DFT results

- Ti(OEt)4 adsorbed on α-cristobalite SiO2(101) with 4.9 single silanols per nm², intact molecule, surface coverage 0.61 nm^-2: RPBE-D3//r2SCAN+rVV10 (remark: the same calculation in r2SCAN+rVV10 missed its lab check; counts from the monomer, though the vapour can be largely dimers) energy of adsorption, negative when adsorption is favorable -1.19 eV
- diamond cubic Si (Fd3̄m, cubic), substitutional S complexed with a C interstitial, charge +1, spin 1/2, about Cs symmetry, nucleus: Si with 4 Si at 2.35 Å, 5.43 Å from the atom with the most spin, mean of 2 alike: r2SCAN on HSE06 geometries (remark: the isotropic part lacks core polarization) Fermi-contact hyperfine coupling a for silicon-29 -3.90 MHz, anisotropic ²⁹Si hyperfine constant b (A∥ = a + 2b) -1.12 MHz
- ordered Hf₀.₅Zr₀.₅O₂ (Pc, monoclinic), Y substituting for Hf, total magnetic moment 1 μB for q = 0 and 0 μB for q = -1: HISS + one-dimensional multiphonon theory with HSE06 coupling (remark: the same atoms are lower as another defect; the host also self-traps holes; from an extrapolated curve; near or past the s-wave limit, so it only shows fast capture; such values missed their lab check badly, and real capture can be far faster) hole capture cross-section σ_p at 300 K via direct multiphonon emission, defect charge q = -1 before capture 3.6e-13 cm²
- gas-phase dissociative electron attachment e⁻ + tBu → CMe2 + CH3⁻, parent molecule: tert-butyl radical: CCSD(T)//ωB97X-D3(BJ) (remark: not checked against measurements; a ground state's spin is unsure) thermodynamic energy threshold E_thr at 0 K 3.94 eV
- the gas-phase dissociation Zr(iPr)Cl3 → ZrCl3 + iPr: ωB97M-V//ωB97X-D3(BJ) (remark: not checked against measurements) BDE(0 K) 2.65 eV
- FCC Ag symmetric tilt GB (Σ = 51, GB plane (551), misorientation axis [11̄0]): PBEsol (remark: not checked against measurements) work of separation, W_sep 1.82 J/m^2
- interstitially incorporated Cs in amorphous SiO₂, net charge +1, mean of per-cell minimum-energy sites: r2SCAN (remark: a learned potential made the glass) Bader charge on the Cs atom 0.94 e, total spin moment of the cell 0 μB
- ScHCl₂* dissociation to ScCl₂* + H* on the Al₃Sc(111) surface exposing both Al and Sc: r2SCAN+rVV10//rev-vdW-DF2 (remark: this method puts whole depositions too far uphill) reaction energy with each species adsorbed separately -0.15 eV
- B20 CoSi (P2₁3, cubic), Sc substituting for Co: PBEsol (remark: not checked against measurements) relaxation volume ΔV_rel 13.1 Å³, biaxial strain coefficient of the formation energy, (001) plane, tensile strain positive -239 meV/%, strain derivative of the defect formation energy under uniaxial tension along [100] -86 meV/%
- amorphous indium gallium oxide with an atomic In:Ga ratio of 1:1, Ga atom (bonded to 4 O; 3.79 Å from the defect) at an O vacancy holding one H (charge +1; as H on metal; the missing O was bonded to 3 In and 1 Ga; nearest metals Ga at 1.8 Å, In at 2.3 Å, In at 2.4 Å, Ga at 3.2 Å and In at 3.3 Å): r2SCAN (remark: such values missed their lab check; a learned potential made the glass) ⁷¹Ga C_Q 29.5 MHz, EFG asymmetry parameter η 0.26
- bilayer of WSSe (S-W-Se from the bottom) in AbA BaB stacking, registry given bottom first, anions in caps: rev-vdW-DF2 (remark: not checked against measurements) theoretical band-gap energy 1.03 eV
- Si adatom on the Si-terminated (0001) surface of R3̄m CaSi₂, unreconstructed surface, lowest-energy termination: r2SCAN + transition-state theory with r2SCAN vibrations (remark: this method missed its lab check on pure metals' adatoms; this ideal face wouldn't be stable in equilibrium) common logarithm of the diffusion coefficient of the individual defect in cm²/s at 300 °C -10.5, log10 of the surface diffusion coefficient for mass transport times layer thickness, δD_s in cm³/s, at 100 °C for the stoichiometric crystal -25.6, log10 of the surface diffusion coefficient for mass transport times layer thickness, δD_s in cm³/s, at 300 °C for the stoichiometric crystal -20.2, log10 of the surface diffusion coefficient for mass transport times layer thickness, δD_s in cm³/s, at 400 °C for the stoichiometric crystal -18.7
- O-site Cl dopant in amorphous InGaZnO (In/Ga/Zn = 2/1/1), site: O, original coordination: 3 In (2.02, 2.06, 2.12 Å), Fermi level: CBM, reference states: ½Cl₂ and ½O₂: HSE06 (remark: a learned potential made the glass; not checked against measurements; one site in one model; the ion has left its site, so it's more like an interstitial near a neutral vacancy) energy required to form the defect in charge state -1 2.67 eV
- gas-phase reaction Al(N(CH3)2)2(acac) → Al(N(CH3)2)2(CH3) + CH3C(O)CHCO, acac: acetylacetonate: optB88-vdW//PBE0-D3(BJ) (remark: not checked against measurements) reaction enthalpy Δ_rH at T = 298 K 319.7 kJ mol⁻¹
- isolated Ti atom on free-standing monolayer 1H-MoS₂ containing a tilt grain boundary of misorientation angle 21.8° made of 5- and 7-membered rings with Mo-Mo homoelemental bonds: RPBE on r2SCAN+rVV10 geometries (remark: not checked against measurements; assumes that the spin changes freely; leaving the opening costs more) through-plane migration barrier across the sheet from the landing site 1.17 eV
- gas-phase reaction Hf(nPr)(OMe)3 → Hf(OMe)3 + nPr: PBE0-D3(BJ) (remark: not checked against measurements) ΔH_diss(298 K) of the bond 288.3 kJ mol⁻¹, entropy change of the reaction at 298 K and 1 bar 216 J/(mol K)
- hydroxylated monoclinic HfO₂(1̄11) with 2.3×10¹⁴ cm⁻² terminal and 2.3×10¹⁴ cm⁻² bridging OH groups, reaction O-Hf(C5H5)(NMe2)2* + O3 → O-Hf(NMe2)2(C5H5O3)* (oxidant's insertion; following O-H* + HfCp(NMe2)3 → O-Hf(C5H5)(NMe2)2* + HNMe2; the grafted Hf is bonded to two O of the surface), 1.31 nm² surface cell: r2SCAN+rVV10 zero-point energy correction to the activation energy from the adsorbed state 0.01 eV, ΔZPE of the transition state relative to the separated reactants 0.04 eV, ZPE shift of the initial-state adsorption energy (before reaction) 0.03 eV, ΔZPE of reaction (separated reactants → product) 0.11 eV
- 4H-SiC (P63mc), Si on C's site next to a vacancy of C, 4H polytype, charge -1, spin 1/2, on the quasi-cubic site of C and the quasi-cubic site of C, about C1 symmetry, nucleus: Si with 4 C at 1.89 to 1.90 Å, 6.07 Å from the atom with the most spin: PBEsol on HSE06 geometries (remark: the isotropic part lacks core polarization) Fermi-contact hyperfine coupling a for silicon-29 -17.4 MHz, anisotropic ²⁹Si hyperfine constant b (A∥ = a + 2b) -2.85 MHz
- Al-Ta co-doped Pbcn Hf₀.₅Zr₀.₅O₂ (6.25 cat.% Al, 6.25 cat.% Ta), stress-free, Hf₁₄Zr₁₄Al₂Ta₂O₆₄ SQS supercell, one configuration: r2SCAN+rVV10 Bader charge of Al (average) 2.60 e, Bader charge of Hf (average) 2.73 e, Bader charge of Zr (average) 2.70 e, Bader charge of Ta (average) 3.05 e, Bader charge of O (average) -1.37 e
- Ca₂MgPd₂ (Immm, orthorhombic), structure optimized with r2SCAN, axes chosen so that c > b > a: LAK ⟨v_F⟩ 7.84 ×10⁵ m/s
- interstitial Pb atom in fluorinated silicate glass (SiOF) containing 7% F, charge +2, Fermi level at the gap centre, ⟨lowest-energy site⟩ averaged over the simulation cells: PBEsol on r2SCAN geometries (remark: not checked against measurements; the glass is a bond-switching model) solution energy referenced to bulk Pb 2.55 eV, incorporation energy relative to an isolated Pb atom -0.80 eV
- Gd-substituted m-phase Hf₀.₅Zr₀.₅O₂ (P21/c) with a Gd cation fraction of 18.8% and a compensating O-vacancy fraction of 4.69%, stress-free, Hf₁₃Zr₁₃Gd₆O₆₁ SQS supercell, one configuration: r2SCAN+rVV10 (remark: not checked against measurements) VRH bulk modulus 180 GPa, polycrystalline shear modulus in the Hill approximation 83 GPa
- reaction in which Br₂ in water oxidizes the indium–nitrogen bond of the InN model cluster InCl₂(H₂O)-NH₂, 3 further explicit waters, etchant at 1 mol/L: ωB97M-V/SMD//B3LYP-D4 (remark: this method missed its lab check; includes the metal's uptake of water; the metal may hold too few waters) Gibbs energy change ΔG for forming the prereaction complex from the separated reactants at 25 °C 15.3 kJ mol⁻¹, Gibbs energy ΔG of the post-reactive complex relative to the reactants at infinite separation (25 °C) -18.5 kJ mol⁻¹
- gas-phase dissociation ZrCpH2 → ZrCpH + H: ωB97M-V//ωB97X-D3(BJ) (remark: not checked against measurements) BDE(0 K) 3.03 eV